{"formula": "pristine W(110) after an uptake of 4.7 Cl atoms nm⁻²", "case": "recoil ejection of W from the surface, surface-normal outward recoil, E_r = 13.31 eV, W with 10 W-W / 2 W-Cl bonds to the surface, 1.83 Å below the topmost atom, lateral cell 0.85 nm², 0 K, one trajectory", "xc": "r2SCAN molecular dynamics", "magnetic moment within the W's atomic spheres (at 158.46 fs) [μB]": 4.36, "magnetic moment within the W's atomic spheres (at 203.11 fs) [μB]": 4.43, "magnetic moment within the W's atomic spheres (at 252.23 fs) [μB]": 4.47, "magnetic moment within the W's atomic spheres (at 314.75 fs) [μB]": 4.55, "magnetic moment within the W's atomic spheres (at 377.26 fs) [μB]": 4.56}